First-principles data

## Au (R-3m, rhombohedral), neutral vacancy, 27-atom simulation cell
SOGGA results
remark: doubtful
density of states within about 0.4 eV of the Fermi level: 0.267 states/eV per atom

## 312 MAX phase Hf3C2Sn, bismuth dopant on a tin site, 1 out of 6
r2SCAN+SOC results
density of states within about 0.4 eV of the Fermi level: 0.255 states/eV per atom

## Ba5V5O14 (P-3m1, trigonal), niobium dopant on a vanadium site (site 2 of 3), 1 out of 5
AM05 results
density of states within about 0.4 eV of the Fermi level: 0.384 states/eV per atom
spin polarisation near the Fermi level: 51.54 %
net spin moment of the cell: 4.986 μB
largest spin moment on one atom: 1.628 μB

## Ba4PdSeI2 (P2/m)
HSE03 results
density of states within about 0.4 eV of the Fermi level: 0.643 states/eV per atom

## PtNiCu2 (I-4m2, tetragonal)
DFT (PBEsol) results
remark: doubtful: the average over energy may be far from the value at the Fermi level itself, and can even change the other way
density of states within about 0.4 eV of the Fermi level: 1.186 states/eV per atom

## CaYPt2 (Fm-3m, cubic), iridium dopant on a platinum site, 1 out of 16
DFT-LDA results
density of states within about 0.4 eV of the Fermi level: 0.417 states/eV per atom

## D019 Mg3Y (P63/mmc), Al substituting for Mg, 1 in 18
PBEsol+SOC results
density of states within about 0.4 eV of the Fermi level: 0.731 states/eV per atom

## Y8P3S4 (C2/m, monoclinic), neutral interstitial hydrogen atom, 30-atom simulation cell
r2SCAN meta-GGA results
density of states within about 0.4 eV of the Fermi level: 0.345 states/eV per atom

## Sc2SbS (Pnma)
EV93 results
density of states within about 0.4 eV of the Fermi level: 0.454 states/eV per atom

## TaMo3Se7Te (P3m1, trigonal), neutral vacancy on the molybdenum sublattice (site 1 of 3), 36-atom simulation cell
r2SCAN+SOC results
density of states within about 0.4 eV of the Fermi level: 0.367 states/eV per atom

## VTe2 (P-3m1, trigonal), titanium dopant on a vanadium site, 1 out of 9
r2SCAN meta-GGA results
density of states within about 0.4 eV of the Fermi level: 0.606 states/eV per atom
spin polarisation near the Fermi level: 62.60 %
net spin moment of the cell: 11.14 μB
largest spin moment on one atom: 1.706 μB

## Ti3Ir2Ge3 (P-62m, hexagonal), neutral vacancy on the germanium sublattice, 24-atom simulation cell
DFT-LDA results
remark: doubtful: the average over energy may be far from the value at the Fermi level itself, and can even change the other way
density of states within about 0.4 eV of the Fermi level: 0.699 states/eV per atom

## Sc2HfIr9 (P4/mmm, tetragonal), neutral vacancy on the scandium sublattice, 24-atom simulation cell
r2SCAN meta-GGA results
density of states within about 0.4 eV of the Fermi level: 0.820 states/eV per atom

## MgMoF6 (R-3, rhombohedral), neutral magnesium-on-molybdenum antisite, 32-atom simulation cell
BLYP results
density of states within about 0.4 eV of the Fermi level: 0.330 states/eV per atom
spin polarisation near the Fermi level: 94.87 %
net spin moment of the cell: 4 μB
largest spin moment on one atom: 1.042 μB

## TaNb4Si3 (C2/c, monoclinic)
HISS results
density of states within about 0.4 eV of the Fermi level: 0.394 states/eV per atom

## RhPt2Bi4 (C2/m), neutral Rh-on-Bi antisite (5-fold site), 28-atom cell
r2SCAN meta-GGA results
density of states within about 0.4 eV of the Fermi level: 0.571 states/eV per atom

## Cd3SnS4 (P4/mmm, tetragonal)
r2SCAN+rVV10 results
density of states within about 0.4 eV of the Fermi level: 0.100 states/eV per atom

## SrYPb6 (Fm-3m, cubic), tin dopant on a lead site, 1 out of 24
MS1 results
remark: doubtful
density of states within about 0.4 eV of the Fermi level: 0.430 states/eV per atom

## ZrTiPt2Si2 (Pmc21)
HSE06 hybrid DFT results
remark: doubtful: the average over energy may be far from the value at the Fermi level itself, and can even change the other way
density of states within about 0.4 eV of the Fermi level: 0.179 states/eV per atom

## NiCu5Al2 (P4/mmm, tetragonal), neutral vacancy on the aluminum sublattice (next to 8 Cu and 4 Ni), 32-atom simulation cell
HSE03 results
density of states within about 0.4 eV of the Fermi level: 0.290 states/eV per atom

## Ba2CuGa7 (C222, orthorhombic), zinc dopant on a gallium site (site 1 of 5), 1 out of 21
r2SCAN+SOC results
density of states within about 0.4 eV of the Fermi level: 0.359 states/eV per atom

## Ba2Pt3PdGa4 (C222, orthorhombic), neutral platinum-on-gallium antisite (site 2 of 3), 30-atom simulation cell
r2SCAN meta-GGA results
density of states within about 0.4 eV of the Fermi level: 0.470 states/eV per atom

## Ga6Al2N5P3 (Cm)
HSE06 hybrid DFT results
density of states within about 0.4 eV of the Fermi level: 0.019 states/eV per atom

## Mn3Co2Pt2Ni5 (Pm, monoclinic), silver dopant on a platinum site (next to 4 Co, 4 Mn, 2 Ni and 2 Pt), 1 out of 4
r2SCAN meta-GGA results
remark: doubtful: the cell isn't fully relaxed
density of states within about 0.4 eV of the Fermi level: 0.605 states/eV per atom
spin polarisation near the Fermi level: -44.27 %
net spin moment of the cell: 38.41 μB
largest spin moment on one atom: 3.811 μB